Compound  Symmetry  Method  Remark  Result
Hf3S4Se2  P3m1  HSE06+D3(BJ)  doubtful: it includes the strain energy of another functional's geometry  ΔH_f -1.75 eV/atom
La-Pd-Cd compound LaPd2Cd  R-3m  SCAN+rVV10  -  ΔH_f -0.72 eV/atom
Al2In  Pmmn  DFT (PBEsol)  -  lowest q = 0 optical phonon frequency ν_opt (minus sign if imaginary) 32.10 1/cm; electron-phonon mass enhancement parameter λ 0.822; electronic mean free path at T = 300 K 8.210 nm
MgZnRh2N2  P4/mmm  r2SCAN meta-GGA  -  cell volume per atom 11.9 A^3/atom